SevenNet-l3i5 (machine-learned potential) run on AlZn5Ag2 (No. 55), +1% (010) biaxial strain finished: E_strain = 0.378 meV atom⁻¹, avg. in-plane stress (+ = tension) = 0.415 GPa